crystal & symmetry & case & theory & remark & RMS atomic displacement from lattice sites [Å] & maximum principal strain across cells, referenced to the volume-matched perfect crystal, with an uncertainty of up to 2 percentage points [%] \\
\hline
W (tungsten) & Im$\bar{3}$m & randomly distributed Mg_W substitutional defects, 6.0 per 100 lattice sites & GGA-PBEsol & - & 0.04 & 0.1 \\
Mo3Si & Pm-3n & randomly placed F atoms on Mo sites, 6.2 per 100 lattice sites, or 8% of the Mo sites & GGA-PBEsol & many defects may have changed form on relaxing & 0.26 & 1.1 \\